Calculated properties

F_O in amorphous In-Ga oxide (In:Ga = 1:1) (mean across sites) was studied in DD-PBE0 + transition-state theory with r2SCAN prefactors (remark: a learned potential made the glass; not checked against measurements; a lower hop is often missed; one hop doesn't show how mobile it is), where its log10 of the lowest-barrier hop's rate per second (charge +1, F moves to another place, at 100 °C) equals -4.0, its log10 of the lowest-barrier hop's rate per second (charge +1, F moves to another place, at 250 °C) equals 0.8 and its log10 of the lowest-barrier hop's rate per second (charge +1, F moves to another place, at 400 °C) equals 3.5.

Within HSE06 + transition-state theory with r2SCAN prefactors, interstitial O in amorphous Ga-Zn oxide (Ga:Zn = 1:2) (mean over sites) (remark: a learned potential made the glass; not checked against measurements; it may sooner change its charge at some sites; a lower hop is often missed) is found to have a log10 of the lowest-barrier hop's rate per second (charge -2, the spare oxide ion moves on, at 100 °C) of 1.9, a log10 of the lowest-barrier hop's rate per second (charge -2, the spare oxide ion moves on, at 250 °C) of 5.1 and a log10 of the lowest-barrier hop's rate per second (charge -2, the spare oxide ion moves on, at 400 °C) of 6.8.

Within DD-PBE0 + transition-state theory with r2SCAN prefactors, interstitial F in amorphous In-Ga oxide (In:Ga = 2:1) (mean over sites) (remark: a learned potential made the glass; not checked against measurements; a lower hop is often missed; one hop doesn't show how mobile it is; leaves out hops that are too fast for the theory, which lowers the mean) is found to have a log10 of the lowest-barrier hop's rate per second (charge -1, F moves to another place, at 100 °C) of -1.2, a log10 of the lowest-barrier hop's rate per second (charge -1, F moves to another place, at 250 °C) of 2.8 and a log10 of the lowest-barrier hop's rate per second (charge -1, F moves to another place, at 400 °C) of 5.1.

Within DD-PBE0 + transition-state theory with r2SCAN prefactors, a V_O filled by one H in amorphous In-Ti-O, In:Ti = 5:1 (mean across sites) (remark: a learned potential made the glass; not checked against measurements; in r2SCAN it would probably ionise first at some sites) is found to have a log10 of the lowest-barrier hop's rate per second (charge +1, from H on metal to a hydroxyl, at 100 °C) of -0.9, a log10 of the lowest-barrier hop's rate per second (charge +1, from H on metal to a hydroxyl, at 250 °C) of 3.1 and a log10 of the lowest-barrier hop's rate per second (charge +1, from H on metal to a hydroxyl, at 400 °C) of 5.4.

Within HSE06 (relaxed in HSE06) + transition-state theory with r2SCAN prefactors, interstitial chlorine in amorphous indium gallium oxide (In:Ga = 1:5) (mean across sites) (remark: a learned potential made the glass; not checked against measurements; a lower hop is often missed; one hop doesn't show how mobile it is) is found to have a log10 of the lowest-barrier hop's rate per second (charge -1, Cl moves to another place, at 100 °C) of -4.3, a log10 of the lowest-barrier hop's rate per second (charge -1, Cl moves to another place, at 250 °C) of 0.7 and a log10 of the lowest-barrier hop's rate per second (charge -1, Cl moves to another place, at 400 °C) of 3.4.

Within DD-PBE0 + transition-state theory with r2SCAN prefactors, an intact N₂ molecule in the interstitial space of amorphous In–Ga–Zn oxide (In/Ga/Zn = 1/2/1) (mean of void-adjacent sites) (remark: a learned potential made the glass; not checked against measurements; a lower hop is often missed; one hop doesn't show how mobile it is) is found to have a log10 of the lowest-barrier hop's rate per second (charge 0, N2 moves to another place, at 100 °C) of -16.5, a log10 of the lowest-barrier hop's rate per second (charge 0, N2 moves to another place, at 250 °C) of -8.2 and a log10 of the lowest-barrier hop's rate per second (charge 0, N2 moves to another place, at 400 °C) of -3.6.

H_O (one H on an O site) in amorphous In-Hf-Zn oxide with In:Hf:Zn = 3:1:2 (mean across sites) was studied in HISS + transition-state theory with r2SCAN prefactors (remark: a learned potential made the glass; not checked against measurements), where its log10 of the lowest-barrier hop's rate per second (charge +1, H moves among the metals, at 100 °C) equals -4.1, its log10 of the lowest-barrier hop's rate per second (charge +1, H moves among the metals, at 250 °C) equals 0.9 and its log10 of the lowest-barrier hop's rate per second (charge +1, H moves among the metals, at 400 °C) equals 3.7.

Within DD-PBE0 + transition-state theory with r2SCAN prefactors, F_i defect in amorphous In-Ga-Zn oxide, cation ratio In:Ga:Zn = 1:1:4 (mean across sites) (remark: a learned potential made the glass; not checked against measurements; a lower hop is often missed; one hop doesn't show how mobile it is) is found to have a log10 of the lowest-barrier hop's rate per second (charge -1, F moves to another place, at 100 °C) of 1.7, a log10 of the lowest-barrier hop's rate per second (charge -1, F moves to another place, at 250 °C) of 4.8 and a log10 of the lowest-barrier hop's rate per second (charge -1, F moves to another place, at 400 °C) of 6.6.